r2SCAN+rVV10 predicts that B2 ErMg(100) with a cubic FeCo(110) overlayer has an interfacial work of separation of 3.22 J/m2, a shortest nearest-neighbor distance across the interface of 2.53 angstrom and a CPD of 1.87 eV.
DFT-r2SCAN predicts that B in place of Si at the interface of TiSi(010) on Si(110) (1.59×10¹⁴ per cm²) (remark: an idealized interface; this method failed its lab check) has an electron SBH of 0.32 eV and a ΦBp of 0.46 eV.